First-principles data

| Compound | Case | Method | Remark | Axial component b of the ¹⁸¹Ta hyperfine tensor (A∥ = A_iso + 2b) [MHz] |
|---|---|---|---|---|
| monoclinic hafnium(IV) oxide | C_O–Ta_Hf complex, charge -2, spin 1/2, on the O site with 4 Hf at a mean 2.20 Å, about C1 symmetry, nucleus: Ta with 1 C at 2.03 Å and 6 O at 2.08 to 2.28 Å, part of the defect and with the most spin | PBEsol on HSE06 geometries | transition-metal guests' couplings missed their lab check; the orbital term is left out, and may be large; the isotropic part lacks core polarization | -44.3 |